First-principles data

Calculations on the aqueous conversion of [V(C2H4O2)(OH)(H2O)4]²⁺ (octahedral, triplet, ligand bound by 1 carboxyl O, protonated at carboxyl O) to [V(C2H3O2)(H2O)5]²⁺ (capped trigonal prismatic, triplet, ligand bound by 2 carboxyl O) (balanced by liquid water; ligand, in any protonation state: acetate) with r²SCAN-D4/SMD//B3LYP-D4 with no outer waters (remark: not checked against measurements) yield a standard Gibbs energy change at 25 °C of 5.2 kJ/mol.
With r²SCAN+rVV10, we obtain for HfO2:Y (Pca2₁, 12.5% cation-site substitution, 3.12% of O sites vacant for charge balance) (clamped to the polar phase's (001) plane at -2% biaxial strain, in its own lowest orientation, one quasi-random Hf28Y4O62 cell) a volume per cation site of 33.63 Å³ and a mean in-plane stress (positive if tensile) of -2.6 GPa.
Calculations on an O atom (bonded to 3 Ga at 1.83 to 1.89 Å) in amorphous phase of In-Ga-Zn-O with 3:2:1 cation stoichiometry (defect-free, quenched sample 5) with LAK on r²SCAN geometries (remark: such values missed their lab check; a learned potential made the glass) yield a quadrupole coupling C_Q of ¹⁷O of 4.82 MHz.
With DFT (r2SCAN), we obtain for interstitial Cr in BN in F-43m (neutral) (remark: rough, as an atom is too loosely held to be harmonic) a stretching force constant between Cr and B (the nearest B) of 21.0 eV/Å², a stretching force constant between Cr and B (the 2nd to 3rd nearest B) of 19.3 eV/Å², a stretching force constant between Cr and B (the 4th nearest B) of 16.6 eV/Å², a stretching force constant between Cr and N (the 2 nearest N) of 17.2 eV/Å², a stretching force constant between Cr and N (the 3rd nearest N) of 16.3 eV/Å² and a stretching force constant between Cr and N (the 4th nearest N) of 16.5 eV/Å².
With HSE06 on r²SCAN geometries, we obtain for a Ga atom (bonded to 4 O; 3.25 Å from the defect) at an O vacancy holding one H (charge -1; as H on metal; the missing O was bonded to 2 In, 1 Ga and 1 Zn; nearest metals Ga at 1.8 Å, In at 2.1 Å, In at 2.2 Å, Zn at 2.2 Å and In at 3.5 Å) in amorphous phase of In-Ga-Zn-O with 5:1:3 cation stoichiometry (remark: such values missed their lab check; a learned potential made the glass; it may ionize in a larger cell; metals trap two of the electrons, and in HSE06 such forms are almost never as stable as charge +1) a quadrupole coupling C_Q of ⁷¹Ga of 13.9 MHz.
Calculations on lanthanum-site vanadium in hexagonal lanthanum(III) oxide in P-3m1 (net spin 0 μB at charge +2 and 1 μB at charge +1) with DD-r²SCAN + one-dimensional multiphonon theory with HSE06 coupling (remark: the host also self-traps holes; such values missed their lab check badly, and real capture can be far faster) yield a direct multiphonon capture cross-section at 300 K (hole capture at charge +1) of 1e-20 cm².
Calculations on titanium-site lithium in titanium(IV) carbide in Fm-3m with PBEsol on r²SCAN geometries (remark: not checked against measurements) yield a solution energy (against bulk Li and bulk Ti) of 5.89 eV.
With transition-state theory on r²SCAN+rVV10, we obtain for a single Zn adatom on Si(111), with one F on each top Si atom (remark: this method missed its lab check on barriers; an idealized termination; the prefactor is assumed, and may be tenfold off; only a scale, as the barrier is under 3 kT) a rate per path of hopping in the easiest direction (25 °C) of 3.6e+12 s⁻¹, a rate per path of hopping in the easiest direction (100 °C) of 5e+12 s⁻¹, a rate per path of hopping in the easiest direction (250 °C) of 8e+12 s⁻¹ and a rate per path of hopping in the easiest direction (400 °C) of 1.1e+13 s⁻¹.
With HSE06-D3(BJ)//r²SCAN+rVV10, we obtain for the etch step (*O)3SiCl + HF(g) + HF(g) → (*O)2SiClF + *OH + HF(g) (HF breaking the Si-O back bond, with a second HF as the proton's relay) on (101) surface of α-cristobalite SiO2 with 4.9 chlorine atoms per square nanometer (1.63 nm² cell) (remark: not checked against measurements) a co-adsorption energy of both molecules before reaction (negative if bound) of -0.52 eV, a reaction energy (from the separated reactants to the separated products) of 0.63 eV, a reaction energy (from the separated reactants to the separated products, at the best site found) of -0.22 eV and a reaction energy (from the separated reactants to the adsorbed products, before desorption) of 0.48 eV.
Calculations on the etch reaction SrF2(s) + 2 NH3(g) → SrF2(NH3)2(g) of SrF2 bulk in Fm-3m with rev-vdW-DF2//r²SCAN+rVV10 (remark: only r2SCAN+rVV10 has a lab check's verdict) yield an overall reaction energy per atom removed of 2.63 eV.
With DFT (r2SCAN), we obtain for a Ga atom (bonded to 5 O; to 4 O without the defect; 2.77 Å from the defect) at interstitial H (charge -1; as a hydroxyl; nearest metals Ga at 2.4 Å, Ga at 2.7 Å, In at 2.7 Å, Ga at 2.8 Å and In at 3.2 Å) in amorphous In-Ga oxide (In:Ga = 1:5) (remark: such values missed their lab check; a learned potential made the glass; it may ionize in a larger cell; metals trap two of the electrons, and in HSE06 such forms are almost never as stable as charge +1) a quadrupole coupling C_Q of ⁷¹Ga of -21.1 MHz and a field-gradient asymmetry η of 0.04.
With PBEsol in Quantum ESPRESSO on r²SCAN+rVV10 geometries, we obtain for a freestanding (010)-oriented Hf0.5Zr0.5O2 thin film 7 cation layers thick, cut from the ferroelectric orthorhombic Pca2_1 phase (polar axis c, Hf and Zr in alternate planes, bare) (remark: not checked against measurements) a surface energy (mean of both faces) of 1.88 J/m2.